formula	symmetry	case	functional	remark	result	expt.
2H-SnS2	P-3m1	sheet, 1 layer	r2SCAN+D3(BJ)	-	E_vac − E_CBM 5.13 eV	SnS2 (P-3m1): electron affinity 4.2 eV
LiLa4CuO8	Cmmm	neutral fluorine at an interstitial site (F_i), 28 atoms/cell	HSEsol	doubtful	theoretical largest eigenvalue gap in the neighborhood of the Fermi level 1.633 eV	-
CoAl6	C2/m	(0 0 1) slab, t_film = 12.7 Å	optB88-vdW	doubtful: it includes the strain energy of another functional's geometry	γ_surf 0.96 J/m²	-
PtPd3Ni2Si3	Amm2	(0 1 0) slab, t_film = 21.1 Å	PBEsol	-	γ_surf 2.14 J/m²	-
ordered GeS0.5Te0.5	Cm	(0 1 0) slab, t_film = 9.9 Å	PBEsol	-	average nearest-neighbor distance 2.511 Å; z_max − z_min of the slab's atomic positions 8.138 Å; minimum nearest-neighbour distance 2.284 Å	-
Ba2ZrSnO6	P4/mmm	tin-site gallium (Ga_Sn), 1 out of 4	PBEsol	doubtful: the moment doesn't fit the electron count, so bands are partly filled on this k-mesh	total spin moment ms of the cell 0.620 μ_B; largest atomic spin magnetic moment 0.057 μ_B	-
CdMnSSe	R3m	-	PBE	not the ground state	magnetization M 1.25 Bohr magnetons per atom	-
NaCl-type LaTe	-	lanthanum-site hafnium (Hf_La), 1 out of 16	PBEsol	doubtful: it includes the strain energy of another functional's geometry	substitutional energy 3.15 eV	-